DFT results

When a Si_In center in InAlB4N6 (P3m1, no. 156) (1 in 4) is calculated with DFT-r2SCAN, the computed widest gap near the Fermi level is 0.666 eV and the computed gap between filled and empty levels is 0.666 eV.

We ran DFT-HSE06 on SnSi7Ge8 (Amm2, no. 38) and found that its computed widest gap near the Fermi level is 0.976 eV and its computed gap between filled and empty levels is 0.976 eV.

When CsPbBiCl6 (P312, no. 149) is calculated with DFT-PBEsol, the computed widest gap near the Fermi level is 3.438 eV and the computed gap between filled and empty levels is 3.438 eV.

We ran BEEF-vdW on a V_Zn^0 center (site 5 of 6) in Zn2STe (Cm, no. 8) (36-atom cell) (remark: doubtful: the moment doesn't fit the electron count, so bands are partly filled on this k-mesh) and found that its computed widest gap near the Fermi level is 0.622 eV and its computed gap between filled and empty levels is 0.000 eV. Measurements on undoped ZnS0.5Te0.5 (alloy) find a band gap of 2.36 eV.